First-principles data

formula  case  theory  remark  ground-state q_Bader(P) [e]  Bader atomic charge q(P) in the core-hole final state, hole charge counted [e]  Bader electron gain ΔN of the adsorbate in response to core ionization (overestimates the transferred charge)
bare Co(0001) slab  P atom (bonded to 3 Co of the surface) of reacted PCl3 (split into P (on Co) and 3 × Cl (on Co)), θ = 1.19 nm⁻²  r²SCAN on r²SCAN+rVV10 geometries  other products may be lower  -0.27  -0.59  1.32
bare Ru(0001) slab  P atom (bonded to 3 Cl, and to Ru of the surface) of intact adsorbed PCl3, θ = 0.99 nm⁻²  r²SCAN on r²SCAN+rVV10 geometries  at best metastable, as a reacted form is lower  1.14  0.40  1.26